First-principles data

monoclinic HfO2 (P21/c), pair made of a missing O atom and a F substitutional on O (V_O–F_O), charge +1, on the O site with 4 Hf at 2.14 to 2.25 Å and the O site with 3 Hf at 2.04 to 2.14 Å, atom: F with 3 Hf at 2.15 to 2.28 Å and 6 O at 2.48 to 2.77 Å, part of the defect; r2SCAN meta-GGA; ground-state partial charge on fluorine from Bader analysis -0.80 e
pristine (0001) facet of α-phase Al2O3, F atom (in F5Mo; bonded to Mo; one of 2 alike) of the adsorbed product of the step MoF6 → MoF5* + F*, adsorbed at an areal density of 0.73/nm²; r2SCAN on r2SCAN+rVV10 geometries (remark: the product may have lower forms); Bader effective charge of fluorine in the ground state -0.51 e; highest minus lowest initial-state F 1s core-level shift (CLS) among like atoms 0.11 eV
SiO2 (amorphous, 4.1 surface OH per nm²), F atom (bonded to O of the surface) of reacted F2 (split into F (on Si) and FHO (with OH from the slab, with no bond to the surface)), adsorbed at an areal density of 0.69/nm²; r2SCAN on r2SCAN+rVV10 geometries (remark: one small patch, and a learned potential made the glass; the surface is metastable, as it has a lower form; other products may be lower); Bader effective charge of fluorine in the ground state -0.20 e